Simulation summary

r2SCAN run on V6RhAs (Pm-3) finished: unscreened Drude plasma frequency ħω_p = 2.62 eV, energy of the lowest-lying plasmon = 18.59 eV, plasmonic figure of merit −ε′/ε″ at 633 nm = 0.38, fraction of incident sunlight absorbed by an opaque specimen = 33 %, visible light transmission (VLT) through a 10 nm film = 13 %, mean interband ε″ (800–2500 nm) = 60
r2SCAN shifted to the HSE06 gap run on BaSrBiSbO6 (R3) finished: energy at which direct absorption first reaches 1 per micrometre = 3.99 eV, calculated onset–gap separation (E_onset − E_gap) = 0.88 eV, energy at which direct absorption first reaches 10 per micrometre = 4.02 eV, α_dir(589 nm) = 0.00 per μm, limiting efficiency of a 0.5-micrometre-thick solar cell based on the direct absorption spectrum = 0.0 %
r2SCAN run on monoclinic SrPd₇Bi₂P₂ (C2/m, no. 12) finished: Sr-4d N(EF) per eV per Sr atom = 0.27, Pd-4d N(EF) per eV per Pd atom = 0.26, Bi-6s N(EF) per eV per Bi atom = 0.075, Bi-6p N(EF) per eV per Bi atom = 0.46, P-3p N(EF) per eV per P atom = 0.47
r2SCAN run on monoclinic TlPbVO₅ (C2/c, no. 15) finished: mean net atomic charge of Tl from Bader analysis = 1.69 e, mean net atomic charge of Pb from Bader analysis = 1.52 e, mean net atomic charge of V from Bader analysis = 2.24 e, mean net atomic charge of O from Bader analysis = -1.09 e
r2SCAN run on tetragonal Ba₃Si₂ (P4₃2₁2, no. 96) finished: V/N = 34 A^3/atom
r2SCAN+rVV10 shifted to the HSE06 gap run on orthorhombic RbK₅O₂Cl₂ (Amm2, no. 38) finished: calculated onset–gap separation (E_onset − E_gap) = 0.10 eV, energy at which direct absorption first reaches 10 per micrometre = 5.18 eV, α_dir(589 nm) = 0.00 per μm, limiting efficiency of a 0.5-micrometre-thick solar cell based on the direct absorption spectrum = 13.2 %
r2SCAN+rVV10 run on tetragonal Sr₈PdBi₅ (I4̄, no. 82) finished: D(EF) = 0.63 per eV per atom
r2SCAN run on SrNi2 (C2/m) finished: ratio of absorption cross-section to particle volume for a small sphere suspended in water at wavelengths of 400 to 700 nm = 19 μm²/μm³, ratio of absorption cross-section to particle volume for a small sphere suspended in water at wavelengths of 700 to 1350 nm = 4.7 μm²/μm³
r2SCAN run on tetragonal Mg₂RhPt₉ (P4/mmm, no. 123) finished: density of states at the Fermi energy including spin-orbit interaction = 0.89 per eV per atom, spin-orbit-corrected cohesive energy E_coh = 4.99 eV per atom
r2SCAN with spin–orbit coupling run on Sr5Si2N6 (C2/m) finished: spin-orbit-induced spin splitting in the valence band = 0.00 meV, k-linear spin-splitting coefficient of the valence band = 0.00 eV Å, SOC-induced conduction-band spin splitting = 0.00 meV, conduction-band spin-splitting coefficient α = 0.00 eV Å
r2SCAN run on tetragonal TiNb₂Mn₃ (P4/mmm, no. 123) finished: ΔHf = 0.0 eV per atom
r2SCAN+U+rVV10 run on monoclinic CuPuBr₅ (C2/c, no. 15) finished: nearest-neighbour Cu–Br distance = 2.40 Å, nearest-neighbour Pu–Br distance = 2.73 Å
r2SCAN run on orthorhombic Ca₃Au (Cmcm, no. 63) finished: D(EF) = 0.85 per eV per atom
r2SCAN run on orthorhombic CaIrPt (Imma, no. 74) finished: average atomic basin volume of calcium from Bader analysis = 12.4 Å^3, average atomic basin volume of iridium from Bader analysis = 21.0 Å^3, average atomic basin volume of platinum from Bader analysis = 21.1 Å^3
r2SCAN run on orthorhombic Na₂SiN₂ (Ibam, no. 72) finished: ΔHf = -0.8 eV per atom
r2SCAN run on tetragonal Sc₄IrGa₃ (P4/mmm, no. 123) finished: density of states at the Fermi energy including spin-orbit interaction = 0.44 per eV per atom
r2SCAN run on orthorhombic Na₂ZnS₂ (Ibam, no. 72) finished: average atomic basin volume of sodium from Bader analysis = 9.9 Å^3, average atomic basin volume of zinc from Bader analysis = 12.6 Å^3, average atomic basin volume of sulfur from Bader analysis = 35.9 Å^3
r2SCAN run on SrMg2In2 (I4/mmm) finished: n(In 5s) per atom summed over filled states = 1.5, occupied In 5s band centre relative to EF = -5.53 eV, n(In 5p) per atom summed over filled states = 3.3, occupied In 5p band centre relative to EF = -1.61 eV
r2SCAN+U shifted to the HSE06 gap run on LaMnGeO5 (P-1) finished: zero-frequency electronic refractive index = 1.98, electronic dielectric constant = 3.94, index of refraction n for 589 nm light = 2.04, zero-frequency electronic birefringence Δn(0) = 0.170, birefringence Δn at 589 nm = 0.206, Abbe number = 24
r2SCAN run on Rh3Bi2As2 (P21/c) finished: nearest-neighbour Rh–As distance = 2.42 Å, nearest-neighbour Rh–Bi distance = 2.71 Å
r2SCAN run on monoclinic AgZn₅Al₄ (C2/m, no. 12) finished: imaginary part of the interband dielectric function at 0.5 eV = 150, imaginary part of the interband dielectric function at 0.75 eV = 82, imaginary part of the interband dielectric function at 1 eV = 51, imaginary part of the interband dielectric function at 1.25 eV = 37, imaginary part of the interband dielectric function at 1.5 eV = 22, imaginary part of the interband dielectric function at 2 eV = 18
r2SCAN+rVV10 run on monoclinic K₂MgI₂Br₂ (C2/m, no. 12) finished: EFG Vzz (K) = -0.41 ×10²¹ V/m², asymmetry parameter of the electric field gradient at K = 0.88, magnitude of CQ(K) = 0.601 MHz, maximum potassium nuclear quadrupole resonance (NQR) frequency = 0.337 MHz, EFG Vzz (Mg) = -1.96 ×10²¹ V/m², asymmetry parameter of the electric field gradient at Mg = 0.08
r2SCAN run on Zn4MnOS4 (Cm) finished: density of states effective mass for electrons = 0.26 m₀, 300 K effective density of conduction-band states NC = 3.4e+18 cm⁻³, CB1–CB2 separation within the CBM spin channel = 1.14 eV, hole effective mass mh* = 2.4 m₀, hole DOS mass mdh = 5.6 m₀, effective density of states for holes at T = 300 K = 3.3e+20 cm⁻³
r2SCAN run on orthorhombic Ta₂Mo (Cmcm, no. 63) finished: n(Ta 5d) per atom summed over filled states = 3.9, occupied Ta 5d band centre relative to EF = -1.96 eV, n(Mo 4d) per atom summed over filled states = 5.4, occupied Mo 4d band centre relative to EF = -1.96 eV